Formula  Space group  System  Theory  Remark  Result
BeCdSe2  Pmc21  -  PBEsol  -  V/N 21.9 Å³/atom
rhombohedral SnPbSc₂O₆  No. 146  -  SevenNet-l3i5 (machine-learned potential)  -  enthalpy of formation -2.42 eV/atom
rhombohedral ZrSnCl₆  No. 148  +0.8% uniaxial strain along [0001]  LDA  -  energy difference ΔE with respect to the unstrained lattice 0.144 meV atom⁻¹; applied uniaxial stress (σ > 0 for tension) 0.231 GPa
trigonal Nb₂TiBaO₈  No. 164  -  r²SCAN+rVV10  -  V/N 16.7 Å³/atom
trigonal Sn₆STe₅  No. 164  at 4 GPa  r2SCAN  without LO-TO splitting  top zone-centre optical mode 198 cm-1
orthorhombic tungsten diphosphide  -  -2% biaxial strain in the (100) plane  HSE06  -  DOS within ~0.2 eV of EF 0.151 states/eV per atom; energy difference ΔE with respect to the unstrained lattice 18.05 meV atom⁻¹; average in-plane stress (σxx + σyy)/2 (tensile > 0) -10.04 GPa
monoclinic PdKCsO₂  No. 12  -  r2SCAN  -  enthalpy of formation -1.10 eV/atom
trigonal SnGe₃C₂  No. 156  at 5 GPa  HSE06  -  V/N 16.2 Å³/atom